Crystal	Space group	System	Functional	Remark	Result
rutile-type zinc fluoride	-	under uniaxial strain of +1.5% in the [001] direction	r²SCAN	doubtful	reciprocal of the direction-averaged inverse hole effective mass 1.699 m_e
CaTiO3	Pm-3m	on the lattice of CaZrO3	MS2	doubtful	reciprocal of the direction-averaged inverse hole effective mass 1.344 m_e
Rb2GeSe3	C2/m	+3% biaxial strain in the (001) plane, other dimensions held	GGA-PBEsol	doubtful	reciprocal of the direction-averaged inverse hole effective mass 1.840 m_e
Sr2HfTiO6	Pmm2	-	GGA-PBEsol	-	reciprocal of the direction-averaged inverse hole effective mass 1.354 m_e
YLuO3	R32	+1% biaxial strain in the (11-20) plane	GGA-PBE	doubtful	reciprocal of the direction-averaged inverse hole effective mass 2.283 m_e
Al4P3As	P-4m2	-	LDA+SOC	-	reciprocal of the direction-averaged inverse hole effective mass 0.324 m_e
LuIn2GaO6	R3	-	GGA-PBEsol	-	reciprocal of the direction-averaged inverse hole effective mass 2.529 m_e
CsNaF2	P4/mmm	-	LDA	doubtful	reciprocal of the direction-averaged inverse hole effective mass 1.460 m_e
In4Al3P3As4	R3m	under biaxial strain of -1% in the (0001) plane	GGA-PBEsol	-	reciprocal of the direction-averaged inverse hole effective mass 0.147 m_e; strain energy Es 2.238 meV per atom; direction-averaged in-plane stress σip (positive for tension) -1.452 GPa
CsCl-type sodium fluoride	-	-	LDA	-	reciprocal of the direction-averaged inverse hole effective mass 2.320 m_e
GaNO4	I-4	-	LDA	-	reciprocal of the direction-averaged inverse hole effective mass 2.570 m_e; GH 24.50 GPa; E_Hill 64.78 GPa; elastic modulus C11 97.91 GPa; elastic modulus C12 27.85 GPa
SrPbZr2O6	I-42m	-	GGA-PBE	doubtful	reciprocal of the direction-averaged inverse hole effective mass 1.500 m_e